{"compound": "FeCaSi2O6", "space_group": "C2/c", "system": "N atom occupying an O lattice site (site 1 of 3), 4.17% N doping", "method": "AM05", "total spin magnetic moment of the cell [μB]": 17, "maximum local spin moment [μB]": 3.754}
{"compound": "Ti2SrBaO6", "space_group": "I4mm", "system": "N atom occupying an O lattice site (site 2 of 2), 16.7% N doping", "method": "DFT (PBEsol)", "total spin magnetic moment of the cell [μB]": 1, "maximum local spin moment [μB]": 0.577}
{"compound": "SnZrHfSe6", "space_group": "P3m1", "system": "neutral Se vacancy defect (site 5 of 6), 36 atoms/cell", "method": "r²SCAN+D3(BJ)", "remark": "doubtful: the moment doesn't fit the electron count, so bands are partly filled on this k-mesh", "total spin magnetic moment of the cell [μB]": 1.778, "maximum local spin moment [μB]": 0.257}
{"compound": "CdZnO2", "space_group": "Pmn21", "system": "Cu substituting for Zn, 1 in 8", "method": "r2SCAN meta-GGA", "total spin magnetic moment of the cell [μB]": 1.001, "maximum local spin moment [μB]": 0.657}